| crystal | symmetry | functional | electron group velocity at the Fermi surface [10⁵ m/s] |
|---|---|---|---|
| UMoCo<sub>2</sub> | P222<sub>1</sub>, orthorhombic | DFT (r2SCAN) | 1.26 |
| Pa<sub>3</sub>Tc<sub>3</sub>Ga<sub>8</sub> | Immm, orthorhombic | DFT (r2SCAN) | 2.77 |
| C15 TiCr<sub>2</sub> | - | DFT (r2SCAN) | 4.53 |
| Y<sub>3</sub>Pa<sub>2</sub>Ir<sub>2</sub> | C2, monoclinic | DFT (r2SCAN) | 1.19 |
| NbV<sub>2</sub> | Fd-3m, cubic | DFT (r2SCAN) | 1.71 |
| UNpCo<sub>2</sub> | P2<sub>1</sub>3, cubic | DFT (r2SCAN) | 1.34 |
| LuNiSi2P | Cmmm | DFT (r2SCAN) | 8.77 |
| La<sub>3</sub>Pt<sub>4</sub> | R-3, rhombohedral | DFT (r2SCAN) | 3.24 |